Simulation summary

Mg$_2$CuInSe$_4$ (Cm, no. 8), point defect Zn$_{In}$, 1 out of 6 / r²SCAN+D3(BJ) (remark: doubtful: it includes the strain energy of another functional's geometry) / substitution energy: 0.17 eV
Pt$_8$CuAg (P4/m, no. 83) / v2-sregTM / D(E) averaged from about 0.4 eV below to about 0.4 eV above E$_F$: 1.099 states/eV per atom
parkerite-type Rh$_3$Bi$_2$Se$_2$ / PET-OMAD-S (machine-learned potential) / bulk modulus B$_0$: 71 GPa
SrIr$_2$Si$_2$ (P4/nmm, no. 129), (100) surface plane, 4.1 Å thick layer / GGA-PBEsol / surface formation energy: 1.45 J/m^2
Ag$_2$ClBr (Fmm2, no. 42), (010) surface plane, 11.8 Å thick layer / HSE06 / mean distance to the closest neighbouring atom: 2.599 Å / height difference between the highest and lowest nuclei in the film: 10.64 Å / min. internuclear distance: 2.553 Å
Rb2CuCl2Br2 (Cmce) / GGA-PBEsol / magnetic moment: 0.14 μB/atom
lanthanum platinum borocarbide (LaPt$_2$B$_2$C) (I4/mmm, no. 139), point defect Ge$_{C}$, 1 out of 5 / SOGGA / D(E) averaged from about 0.4 eV below to about 0.4 eV above E$_F$: 0.380 states/eV per atom
Ti2IrSi2 (P4/mbm), (100) surface, 12.2 Å film / r²SCAN / workfunction: 4.23 eV
Y$_4$CS$_3$ (I4/mmm, no. 139), (100) surface plane, 10.8 Å thick layer / GGA-PBEsol / surface formation energy: 0.71 J/m^2
CsUAuSe$_3$ (Cmcm, no. 63), (110) surface plane, 12.0 Å thick layer / GGA-PBEsol / magnetic moment: 0.33 μB/atom
Ta$_2$Re$_4$W (C2/m, no. 12) / GGA-PBEsol / D(E) averaged from about 0.4 eV below to about 0.4 eV above E$_F$: 0.665 states/eV per atom / formation energy referenced to the C2/m phases of Ta$_2$W$_5$ and Ta$_2$Re$_5$: -28.54 meV/atom
La$_3$PdSn$_3$Ge$_2$ (P$\bar{6}$2m, no. 189) / PET-MAD-S 1.6 (machine-learned potential) / single-crystal elastic constant C44: 28.89 GPa / VRH Poisson's ratio: 0.385